{"compound": "monoclinic GaCuY", "space_group": "C2/m", "method": "r2SCAN", "energy width ΔE of the hyperbolic window [eV]": 0.00, "interband ε2 averaged over 800–2500 nm": 35}
{"compound": "orthorhombic SnPd2Mg3", "space_group": "Cmmm", "method": "r2SCAN", "energy width ΔE of the hyperbolic window [eV]": 0.00, "interband ε2 averaged over 800–2500 nm": 32}